Simulation summary

Compound & Space group & Theory & V$_{zz}$(Pt) [×10²¹ V/m²] & EFG asymmetry parameter η at the Pt site \\
\hline
PtRhNiSc & Pmmm & DFT (r2SCAN) & -14.7 & 0.60 \\